First-principles data

[HSE06] Ga3BN4 (P-43m): mean atomic volume = 9.8 Å³ per atom
[PBEsol+D3(BJ)] Ba2CdIn2O6 (C2/m): CBM effective mass = 0.35 mₑ